Simulation summary

Within PBEsol, Ga4AlBAs6 (Cm) is found to have a mean radius of the first coordination shell around the arsenic site of 2.381 Å.
Cs4As3Cl3 (Cm) was studied in PBEsol, where its mean radius of the first coordination shell around the arsenic site equals 2.297 Å.
AlB2N2As (Cm) was studied in PBEsol, where its mean radius of the first coordination shell around the arsenic site equals 2.072 Å.
AlBAs2 (P3m1) was studied in r²SCAN (remark: doubtful: the result may have an error that comes from the set-up or the analysis), where its mean radius of the first coordination shell around the arsenic site equals 2.262 Å.
Within PBE+D3(BJ), As2SeTe2 (C2/m) is found to have a mean radius of the first coordination shell around the arsenic site of 2.757 Å.
Within PBEsol, LaAs3O8 (Cm) is found to have a mean radius of the first coordination shell around the arsenic site of 2.094 Å.
Within r²SCAN+D3(BJ), AlB3As4 (C2/m) is found to have a mean radius of the first coordination shell around the arsenic site of 2.100 Å.
YInGa2Al2As6 (Cm) was studied in PBEsol, where its mean radius of the first coordination shell around the arsenic site equals 2.530 Å.
In3BAs4 (Pm) was studied in PBE, where its mean radius of the first coordination shell around the arsenic site equals 2.488 Å.
Al3B3N4As2 (Cm) was studied in LDA, where its mean radius of the first coordination shell around the arsenic site equals 1.958 Å.
Within r²SCAN, AlB3N2As2 (Cm) is found to have a mean radius of the first coordination shell around the arsenic site of 2.037 Å.
Within PBE+D3(BJ), Al3B3As4P2 (Amm2) (remark: doubtful: the result may have an error that comes from the set-up or the analysis) is found to have a mean radius of the first coordination shell around the arsenic site of 2.108 Å.